harmonic transition-state theory on r²SCAN+rVV10//rev-vdW-DF2 run on conversion of adsorbed Mo(CH₃)Cl₄ and adsorbed hydrogen into adsorbed MoCl₄ and adsorbed CH₄ on Mo(321) (remark: the same calculation in rev-vdW-DF2 missed its lab check on barriers; the barrier may be far too high, as the path may not begin at the reactant's lowest pose) finished: log10 of the site-normalized forward rate constant in s⁻¹ at unit coverages, 200 °C = -1.9, log10 of the site-normalized forward rate constant in s⁻¹ at unit coverages, 300 °C = 0.6, log10 of the site-normalized forward rate constant in s⁻¹ at unit coverages, 400 °C = 2.4, log10 of the site-normalized backward rate constant in s⁻¹ at unit coverages, 300 °C = -3.5
harmonic transition-state theory on rev-vdW-DF2 run on reaction Me-amd* → CH3NC(CH3)NCH2* + H* on Ru(0001), Me-amd: N,N'-dimethylacetamidinate (remark: this method missed its lab check on barriers) finished: log10(kf/s⁻¹) at 200 °C = 10.0, log10(kf/s⁻¹) at 300 °C = 10.6, log10(kf/s⁻¹) at 400 °C = 11.1, log10 of the site-normalized backward rate constant in s⁻¹ at unit coverages, 300 °C = 5.9
harmonic transition-state theory on optB88-vdW//rev-vdW-DF2 run on surface reaction CH₂NH₂_ads → CHNH₂_ads + H_ads on single-crystal Rh(111) (remark: the same calculation in rev-vdW-DF2 missed its lab check on barriers) finished: log10(kf/s⁻¹) at 200 °C = 7.7, log10(kf/s⁻¹) at 300 °C = 8.5, log10(kf/s⁻¹) at 400 °C = 9.2, log10 of the site-normalized backward rate constant in s⁻¹ at unit coverages, 300 °C = 7.7
harmonic transition-state theory on optB88-vdW//rev-vdW-DF2 run on SiH₃OC(CH₃)(CHC(CH₃)(O))* → SiH₂OC(CH₃)(CHC(CH₃)(O))* + H* on Ir(111) (remark: the same calculation in rev-vdW-DF2 missed its lab check on barriers; a lower, chelated state may have been missed; the barrier may be far too high, as the path may not begin at the reactant's lowest pose; it probably has a faster way to split; no saddle was found on the path; further bonds break past the saddle) finished: log10(kf/s⁻¹) at 200 °C = 8.1, log10(kf/s⁻¹) at 300 °C = 9.3, log10(kf/s⁻¹) at 400 °C = 10.1
harmonic transition-state theory on RPBE//rev-vdW-DF2 run on reaction Cu(acac)2* + O* → Cu(acac)* + CH3C(O)2CHC(CH3)O* on Cu(111), acac: acetylacetonate (remark: the saddle is only one stage's, and another may be higher; DFT didn't follow the whole path) finished: log10 of the site-normalized forward rate constant in s⁻¹ at unit coverages, 200 °C = -2.0, log10 of the site-normalized forward rate constant in s⁻¹ at unit coverages, 300 °C = 0.2, log10 of the site-normalized forward rate constant in s⁻¹ at unit coverages, 400 °C = 1.7, log10 of the site-normalized backward rate constant in s⁻¹ at unit coverages, 300 °C = 2.5
harmonic transition-state theory on r²SCAN+rVV10//rev-vdW-DF2 run on the reaction Ti(N(CH3)2)Cl* → Ti(N(CH3)2)* + Cl* on Si-terminated C54-TiSi2(111) (remark: the same calculation in rev-vdW-DF2 missed its lab check on barriers) finished: log10(kf/s⁻¹) at 200 °C = 4.4, log10(kf/s⁻¹) at 300 °C = 6.0, log10(kf/s⁻¹) at 400 °C = 7.1, log10 of the site-normalized backward rate constant in s⁻¹ at unit coverages, 300 °C = 10.7